Calculations on SiH2I on Co/Si-terminated CoSi2(110) with optB88-vdW//rev-vdW-DF2 (remark: the same calculation in rev-vdW-DF2 missed its lab check) yield a formation energy relative to SiH4(g), HI(g) and H2(g) of -1.91 eV.
With r2SCAN+rVV10//rev-vdW-DF2, we obtain for Ti(NH2)CpCl2 adsorbed on N/Ti-terminated TiN(100) (remark: the same calculation in rev-vdW-DF2 missed its lab check) a formation energy w.r.t. Ti(s) + CH4(g) + HCl(g) + NH3(g) + H2(g) of -0.73 eV.
Calculations on a single N2 molecule in an interstitial position in amorphous InGaZnO4 cooled from the melt at 270 K/ps (cavity-adjacent position occupied in the 0 charge state by molecular N2, with a 2.49 Å In–N bond and the second N uncoordinated by metal, εF at the CBM, chemical potential taken from N2 gas) with hybrid DFT (HSE06) (remark: a learned potential made the glass; not checked against measurements; without dispersion; one site in one model) yield a defect formation energy, q = 0 of 1.17 eV.
With r2SCAN+rVV10//rev-vdW-DF2, we obtain for CH3O on CO/Rh(111) at a precoverage of 9.9 CO/nm² (supercell area of 1.01 nm²) (remark: the same calculation in rev-vdW-DF2 missed its lab check on clean surfaces; the slab's lower magnetic state isn't used) a formation energy relative to CH4(g), H2O(g) and H2(g) of 1.06 eV and a shift in adsorption energy vs. the clean surface (positive if weaker) of 0.27 eV.
Calculations on adsorbed CC(O)CC(CF3)O on Al-terminated θ-CuAl2(001) with optB88-vdW//rev-vdW-DF2 (remark: the same calculation in rev-vdW-DF2 missed its lab check; the surface itself rearranges) yield an E_f (vs. CH4(g), H2O(g), HF(g), H2(g)) of 6.80 eV.
With DFT (r2SCAN), we obtain for V_O near the a-HfO2/a-InGa3Zn2O8 interface (z = 1.7 Å into a-InGa3Zn2O8 (z = 0 at interface 2), bonding neighbors: 2 Ga, 1 In, 1 Zn, EF = 0 at the a-InGa3Zn2O8 VBM, O2 molecules as chemical potential reference) (remark: one site in one model; a nearby site is lower; a lower state of another sort isn't counted; not converged with the cell's size; a lower structure may be missing; not checked against measurements) a formation energy (q = +2) of -0.05 eV.
With rev-vdW-DF2, we obtain for the CHCHCCHCH/TiSi2(021) adsorption system (C49 phase, Si outermost layer, axes ordered a < c < b) (remark: this method missed its lab check) an E_f (vs. CH4(g), H2(g)) of 4.57 eV.
Calculations on Ru(10-11) with adsorbed cyclo-C(CH2CH3)CH2CHCHCHCH with optB88-vdW//rev-vdW-DF2 (remark: the same calculation in rev-vdW-DF2 missed its lab check) yield an E_f (vs. CH4(g), H2(g)) of 4.91 eV.
With RPBE//rev-vdW-DF2, we obtain for the Ir(CH3C(O)CHC(CH2)O) surface species on IrAl(110) whose outermost layer consists of Al and Ir atoms (remark: the same calculation in rev-vdW-DF2 missed its lab check) an energy of formation from Ir(s), CH4(g), H2O(g) and H2(g) of 8.03 eV.
Calculations on CH3C(ads) on the mixed Sc–Si termination of ScSi(010) (unit cell edges c < a < b) with RPBE//rev-vdW-DF2 (remark: the same calculation in rev-vdW-DF2 missed its lab check) yield an E_f (vs. CH4(g), H2(g)) of 2.70 eV.
With optB88-vdW//rev-vdW-DF2, we obtain for CH3C(O)O adsorbed on Ir(111) (remark: the same calculation in rev-vdW-DF2 missed its lab check) a formation energy relative to CH4(g), H2O(g) and H2(g) of 1.25 eV.
With rev-vdW-DF2, we obtain for atomic phosphorus adsorbed on NiAl(110) exposing both Al and Ni atoms (remark: this method missed its lab check) an E_f (vs. PH3(g), H2(g)) of -1.07 eV.
Calculations on the C-on-Si substitutional center near the interface of SiO2 with the polar basal planes of 4H-SiC (3.8 Å into the 4H-SiC from interface 2, the C face, (000-1), of 4H-SiC against SiO2, at a site bonded to 4 C, Fermi level at the VBM of 4H-SiC, against graphite and Si) with DFT (r2SCAN) (remark: one site in one model; its depth differs with its charge; not checked against measurements) yield a formation energy (q = +1) of 4.44 eV.
With rev-vdW-DF2, we obtain for Rh(Me-amd)(CO) adsorbed on Si-terminated MnP-type RhSi(011) (axes b < a < c) (Me-amd: N,N'-dimethylacetamidinate) (remark: this method missed its lab check) a formation energy w.r.t. Rh(s) + CH4(g) + NH3(g) + H2O(g) + H2(g) of 3.93 eV.
Calculations on F on O's site in amorphous In-Ga-Zn oxide (In:Ga:Zn = 2:1:3) (at an O site originally bonded to Ga at 1.86 Å, Zn at 1.99 Å, Zn at 2.07 Å, In at 2.24 Å, Fermi level at the conduction band minimum, against ½F2 and ½O2) with HISS (remark: a learned potential made the glass; not checked against measurements; one site in one model) yield a defect formation energy, q = +1 of 0.19 eV and a defect formation energy, q = -1 of 0.77 eV.
With hybrid DFT (HSE06), we obtain for the N dopant at the O site of amorphous In-Ga-O with cation ratio In:Ga = 2:1 (O site, d(O–Ga) = 1.92, 1.94 Å and d(O–In) = 2.06 Å in the pristine structure, EF = E_CBM, chemical potentials from ½N2 and ½O2) (remark: a learned potential made the glass; not checked against measurements, and a related check on crystals missed; one site in one model) a defect formation energy, q = +1 of 4.03 eV and a defect formation energy, q = -1 of 4.01 eV.
Calculations on the CHCHCCHC/Ni(111) adsorption system with rev-vdW-DF2 (remark: this method missed its lab check) yield an E_f (vs. CH4(g), H2(g)) of 5.66 eV.
Calculations on interstitial Cl in a non-crystalline In-Ga-Zn mixed oxide (In:Ga:Zn = 1:1:2 by moles of metal) (at a site where it rests at charge -1 as a chloride ion, with Cl bonded to Zn at 2.46 Å, Zn at 2.56 Å, Zn at 2.61 Å, In at 2.72 Å, Fermi level at the conduction band minimum, against ½Cl2) with DFT (r2SCAN) (remark: a learned potential made the glass; not checked against measurements; one site in one model) yield a defect formation energy, q = -1 of -0.94 eV.
With RPBE//rev-vdW-DF2, we obtain for Ti(cyclo[CCHCHCHCH])Cl3 adsorbed on Si/Ti-terminated Ti5Si3(0001) (remark: the same calculation in rev-vdW-DF2 missed its lab check; a bond is so stretched that an adsorbate may be little more than its pieces; its magnetic state may differ from rev-vdW-DF2's; the program warned about an electronic state) an energy of formation from Ti(s), CH4(g), HCl(g) and H2(g) of 0.90 eV.
With r2SCAN+rVV10//rev-vdW-DF2, we obtain for cyclo[CCHCHCHCHCH] adsorbate on the Si-terminated (112) facet of tetragonal WSi2 (remark: the same calculation in rev-vdW-DF2 missed its lab check) an E_f (vs. CH4(g), H2(g)) of 6.46 eV.
With hybrid DFT (HSE06), we obtain for an N vacancy near the interface of a Si3N4 layer on the polar faces of Al0.25Ga0.75N (a-Si3N4/Al0.25Ga0.75N(000-1) N-face, interface 2, 3.7 Å into the a-Si3N4, site bonded to 3 Si, EF = E_VBM(Al0.25Ga0.75N), N2 molecule reference) (remark: one site in one model; includes a wider rearrangement of the stack; the carrier is trapped on other atoms nearby; not converged with the cell's size; not checked against measurements) a formation energy (q = 0) of 1.51 eV.
Calculations on near-interface N vacancy in Si3N4/Si(001) (depth 0.2 Å from interface 2 into amorphous Si3N4, site bonded to 3 Si, EF at VBM(Si), relative to gas-phase N2 molecules) with HISS (remark: one site in one model; not checked against measurements) yield a formation energy (q = +3) of 1.80 eV, a formation energy (q = +2) of 1.94 eV, a formation energy (q = 0) of 2.99 eV and a formation energy (q = -1) of 3.96 eV.
With optB88-vdW//rev-vdW-DF2, we obtain for the Mo(HCl)NCl4 adsorbate on the mixed molybdenum/nitrogen termination of beta-Mo2N(001) (remark: the same calculation in rev-vdW-DF2 missed its lab check) an energy of formation from Mo(s), HCl(g), NH3(g) and H2(g) of -6.49 eV.
Calculations on nitrogen incorporated in place of oxygen in an amorphous oxide of In, Ga and Zn in the atomic ratio 2:3:1 (O site with Ga–O = 1.87 Å and In–O = 2.12, 2.14 Å before defect formation, EF = E_CBM, chemical potentials from ½N2 and ½O2) with DD-PBE0 (remark: a learned potential made the glass; not checked against measurements, and a related check on crystals missed; one site in one model) yield a defect formation energy, q = +1 of 5.72 eV and a defect formation energy, q = -1 of 3.43 eV.
With DFT (r2SCAN), we obtain for a vacant O site near the interface of SiO2 on the (001) surface of Si0.5Ge0.5 strained to Si (SiO2 (amorphous), 2.1 Å in from interface 2, site with silicon coordination 2, μe at the Si0.5Ge0.5 valence band top, energy referred to O2 molecules) (remark: one site in one model; not checked against measurements) a formation energy (q = 0) of 6.11 eV.
With r2SCAN+rVV10//rev-vdW-DF2, we obtain for OH* on F-precovered Mo(110), 7.1 F nm⁻² (supercell area of 1.12 nm²) (remark: the same calculation in rev-vdW-DF2 missed its lab check on clean surfaces) an E_f (vs. H2O(g), H2(g)) of -1.43 eV and a shift in adsorption energy vs. the clean surface (positive if weaker) of 0.13 eV.
With optB88-vdW//rev-vdW-DF2, we obtain for Sc(Me-amd)Cp adsorbed on Al/Sc-terminated Al3Sc(111) (Me-amd: N,N'-dimethylacetamidinate) (remark: the same calculation in rev-vdW-DF2 missed its lab check) an energy of formation from Sc(s), CH4(g), NH3(g) and H2(g) of 5.42 eV.
Calculations on interstitial O in amorphous In-Ga oxide (In:Ga = 1:2) (at a site where it rests at charge 0 as a peroxide ion, with O bonded to Ga at 1.95 Å, In at 2.31 Å, In at 2.54 Å, and O bonded to In at 2.19 Å, In at 2.22 Å, In at 2.49 Å, Fermi level at the conduction band minimum, against ½O2) with HISS (remark: a learned potential made the glass; not checked against measurements, and a related check on crystals missed; one site in one model) yield a defect formation energy, q = 0 of 0.93 eV and a defect formation energy, q = -2 of -2.75 eV.
With hybrid DFT (HSE06), we obtain for interstitial F in a non-crystalline In-Ga-Zn mixed oxide (In:Ga:Zn = 3:1:1 by moles of metal) (fluoride site in the -1 state, F bound to 2 In (2.23, 2.24 Å), EF at the CB edge, ref. ½F2) (remark: a learned potential made the glass; not checked against measurements; one site in one model) a defect formation energy, q = -1 of -2.61 eV.
Calculations on CH3C adsorbed on tetragonal MoSi2(110) with mixed Mo/Si termination with rev-vdW-DF2 (remark: this method missed its lab check) yield an E_f (vs. CH4(g), H2(g)) of 0.94 eV.
With DD-PBE0, we obtain for the N dopant at the O site of amorphous In-Zn-O with cation ratio In:Zn = 2:1 (O site originally coordinated by two Zn (2.07, 2.10 Å) and two In (2.17, 2.32 Å), Fermi level at the CBM, relative to ½N2 and ½O2) (remark: a learned potential made the glass; not checked against measurements, and a related check on crystals missed; one site in one model) a defect formation energy, q = +1 of 5.40 eV and a defect formation energy, q = -1 of 4.07 eV.
With r2SCAN+rVV10//rev-vdW-DF2, we obtain for TiCpCl adsorbed on Al-terminated γ-TiAl(110) (remark: the same calculation in rev-vdW-DF2 missed its lab check; the energy of spin polarization is rev-vdW-DF2's; the slab's lower magnetic state isn't used) an energy of formation from Ti(s), CH4(g), HCl(g) and H2(g) of 2.67 eV.